Calculated properties

r2SCAN predicts that a (110) slab of RhTi₂ (space group I4/mmm, tetragonal) (8.6 Å slab) has a workfunction of 4.22 eV.
PET-OMat-S (machine-learned potential) predicts that the neutral point defect V_Rh in GaHfRh₂ (space group I4/mmm, tetragonal) (32-atom supercell, referenced to the pure elements) has a formation energy of 2.14 eV.
rVV10 gives the point defect As_S (site 1 of 7) in ordered TaSnS₃.₅Se₀.₅ (space group P3m1, trigonal) (1 of 28 replaced) a density of states within about 0.4 eV of the Fermi energy of 0.358 states/eV per atom.
HSE06 predicts that a (112̄0) slab of AuCuPdSn₂ (space group P3m1, trigonal) (8.8 Å slab) has a density of states within about 0.2 eV of the Fermi energy of 0.297 states/eV per atom.
r2SCAN predicts that Cu₃MnTe₄ (space group P4̄3m, cubic) (remark: doubtful) has an E_form of -0.21 eV per atom.
r2SCAN gives ordered CuAlSeTe₀.₅S₀.₅ (space group P1, triclinic) a volume per atom of 22.1 Å3/atom.
WC gives a (001) slab of Ba₂MgO₃ (space group C2/c, monoclinic) (18.7 Å slab) a calculated direct band gap of 3.031 eV.
OFR2 predicts that a (100) slab of Nb₃Rh₇ (space group C2/m, monoclinic) (13.7 Å slab) (remark: doubtful: it includes the strain energy of another functional's geometry) has a surface energy γ of 2.50 J m-2.
PBEsol predicts that the (110) surface of Hf5MoRu4 (space group P4/mmm) (6.8 Å film) (remark: doubtful) has a density of states within about 0.2 eV of the Fermi energy of 1.108 states/eV per atom.
optPBE-vdW gives BaCa6 (space group R-3) a calculated bandgap energy of 0.00 eV.
PET-OMat-S (machine-learned potential) predicts that the neutral point defect Sb_Al (next to 4 Sb) in ordered AlP₀.₂Sb₀.₈ (space group I4̄, tetragonal) (40-atom supercell, referenced to the pure elements) has a formation energy of 1.53 eV.
PET-OMat-S (machine-learned potential) predicts that a (112̄0) slab of CuNi₃ (space group R3̄m, rhombohedral) (3.7 Å slab) has a surface energy γ of 2.26 J m-2.
r2SCAN predicts that the neutral point defect V_Sn (site 1 of 2) in ordered Sn₀.₂Ge₀.₄Si₀.₄ (space group Imm2, orthorhombic) (30-atom supercell, referenced to the pure elements) has a formation energy of 2.78 eV.
LDA gives As substituting for S in Rb2NiS2 (space group Immm) (6.25% As) a total spin magnetic moment of the cell of 1 Bohr magnetons and a maximum atom-resolved spin moment of 0.321 Bohr magnetons.
PET-MAD-S 1.6+D3(BJ) (machine-learned potential) predicts that ordered Mg₀.₆Zn₀.₃Hg₀.₁S₀.₂Te₀.₈ (space group Cm, monoclinic) has a polycrystalline transverse sound velocity of 1.859 km/s and an elastic-constant Debye temperature T_D of 200.7 K.
PET-OMat-S (machine-learned potential) predicts that Cs5H4Br (space group C2/m) has a bulk modulus K of 9 GPa.